First-principles data

* K₂CN₂ (No. 12): HSE06 calculated least direct gap 4.74 eV
* SnCu₂Th₂ (No. 65): r2SCAN+rVV10 shear modulus 36 GPa, Young's modulus 95 GPa
* La6Pt4Bi (Cmcm): r2SCAN calculated band gap 0.0 eV
* SnGa₄Sb₂Te (No. 121): phonons at Γ and the response to a field (r2SCAN) static permittivity, as AMSET was given it 18.1, polar phonon's effective energy 22 meV
* Li3Sr3Ni4N4 (Immm), (001) surface, no spin: LDA surface energy 0.8 J/m²
* SnSiO₃ (No. 148): perturbation theory (r2SCAN) electronic permittivity, as AMSET was given it 4.3
* Pt₂OsSc₈ (No. 12): r2SCAN density 6.92 g/cm³, energy above competing phases -5 meV/atom, cohesive energy 5.41 eV/atom, states at Fermi level 1.09 per eV per atom
* Hg2WO4 (C2/c): r2SCAN+U formation energy -1.4 eV per atom [experimental value: Hg2WO4 (phase not stated): formation enthalpy -958 kJ/mol, or -1.42 eV/atom (298 K)]
* In₃Y₇N₂ (No. 139): PBEsol volume 23 Å³ per atom
* Al₂FeSe₄ (No. 164): r2SCAN+rVV10 volume 23 Å³ per atom
* Zr8C4N3 (C2/m): r2SCAN+rVV10 formation energy -1.4 eV per atom
* ZnHoAsO (No. 166): r2SCAN+rVV10 density 7.87 g/cm³, energy above competing phases 17 meV/atom